Q: What does hybrid DFT (HSE06) give for K$_{2}$Rb$_{3}$AuO$_{2}$Te [Pmm2]?
A: The mean interatomic distance between rubidium and its 2 nearest neighbouring atoms is 2.833 angstrom.

Q: What does hybrid DFT (HSE06) give for CsRbPtBi$_{2}$ [Cmcm]?
A: The mean interatomic distance between rubidium and its 2 nearest neighbouring atoms is 3.330 angstrom.

Task: estimate the hybrid DFT (HSE06) result for CsRb$_{3}$Cd$_{4}$O$_{2}$Se$_{4}$ [P1].
Answer: mean interatomic distance between rubidium and its 2 nearest neighbouring atoms 2.990 angstrom